DFT results

perovskite (BaZrO3)_8 cell with Al occupying 1 and Nb occupying 1 of the Zr positions, lowest arrangement found, stress-free, space group Pm-3m
functional: r2SCAN+rVV10
remark: not checked against measurements
mean bond length of Ba: 2.924 Å
shortest bond of Ba: 2.841 Å
effective coordination number of Ba: 11.8
largest displacement of Ba from its ideal site: 0.11 Å
mean bond length of Zr: 2.092 Å
shortest bond of Zr: 2.066 Å

rocksalt BaO with 1 Ba replaced by Mg in a supercell of 16 formula units, stress-free, space group R3m
functional: r2SCAN+rVV10
remark: not checked against measurements
mean bond length of Ba: 2.741 Å
shortest bond of Ba: 2.528 Å
effective coordination number of Ba: 5.8
largest displacement of Ba from its ideal site: 0.18 Å
mean bond length of Mg: 1.966 Å
shortest bond of Mg: 1.966 Å

Ruddlesden-Popper phase Ba4Zr3O10, (001) film at +2% biaxial strain, space group Cmce
functional: r2SCAN+rVV10
remark: not checked against measurements
mean bond length of Ba: 2.928 Å
shortest bond of Ba: 2.606 Å
effective coordination number of Ba: 10.1
largest displacement of Ba from its ideal site: 0.04 Å
mean bond length of Zr: 2.118 Å
shortest bond of Zr: 2.066 Å